Simulation summary

polar orthorhombic (Pca21) Hf0.5Zr0.5O2 with Mg on 6.25% of the cation sites and compensating vacancies on 3.12% of the O sites, (111) thin film under -2% epitaxial strain, equal biaxial, one Hf15Zr15Mg2O62 SQS supercell, single-domain, Cartesian 1 along the longest lattice vector of the polar cell, 3 along +P with fluorite as the zero of polarization | r²SCAN+rVV10 (remark: not checked against measurements) | elastic constant C11 390 GPa | elastic constant C22 405 GPa | elastic constant C33 407 GPa | elastic constant C23 143 GPa | elastic constant C13 129 GPa | elastic constant C12 165 GPa
a-GaZnO (Ga:Zn = 1:1), Zn atom (neighbours O at 1.92, 2.03 and 2.07 Å; H at 1.60 Å; nearest metal Zn at 2.56 Å; 1.6 Å from the defect) at interstitial H (charge -1; as H on metal; nearest metals Zn at 1.6 Å, Zn at 1.8 Å, Ga at 2.9 Å, Zn at 3.2 Å and Zn at 3.3 Å) | LAK ΔSCF on r²SCAN geometries (remark: not checked against measurements; a learned potential made the glass; usually not the lowest form at this charge; without the cell's charged background, about 0.2 eV higher per unit of positive charge) | core-level Zn 2p binding-energy shift (relative to its element's mean in the defect-free film) 0.01 eV
rock-salt MgO, substitutional vanadium impurity at the Mg site, charge +2, spin 1/2, about D4h symmetry, nucleus: O with 1 V at 1.99 Å and 5 Mg at 2.13 to 2.27 Å, 1.99 Å from the atom with the most spin, mean of 4 alike | DFT-HSE06 | isotropic ¹⁷O hyperfine coupling a 0.23 MHz | axial ¹⁷O hyperfine coupling b (A∥ = a + 2b) -5.23 MHz | quadrupole coupling eQVzz/h of ¹⁷O -2.16 MHz | field-gradient asymmetry η 0.57 | net spin on the atom (in its Voronoi cell) 0.021 electrons | net p spin on the atom (in its PAW sphere) 0.010 electrons
O vacancy with added N near the HfO2/GaN(0001) interface, amorphous HfO2 on GaN(0001) (Ga face), interface no. 1, 0.8 Å from the interface into the HfO2 | HISS (remark: one site in one model; includes a wider rearrangement of the stack; a lower structure may be missing; not checked against measurements) | binding energy (positive if bound) relative to a free N atom (charge +2 before and after) 2.91 eV | binding energy (positive if bound) relative to a free N atom (Fermi level at the VBM of GaN) 3.87 eV | binding energy (positive if bound) relative to a free N atom (Fermi level at mid-gap of GaN) 4.79 eV